Computed values

According to r²SCAN+rVV10, CaSSeSr(10-14) in R3m (CaSSeSr-terminated, with CaSSeSr beneath, from the bulk band edges) has an electron affinity of 2.23 eV.
At the HSE06 level, B2O6Sr3(10-11) in R-3c (O-terminated, with SrBO beneath, from the bulk band edges) shows an electron affinity of -1.44 eV.
At the r²SCAN with HSE06 band edges level, Li_Mg in CaMgSe2 in R-3m (remark: further charges may be stable) shows a unpaired electrons (charge 0) of 1 and a unpaired electrons (charge -1) of 0.00.
According to r²SCAN, Ag2Ge4Pd2Sr3(114) in Immm (Ge-terminated, with Ge and SrAg beneath) has a surface energy of 0.77 J/m².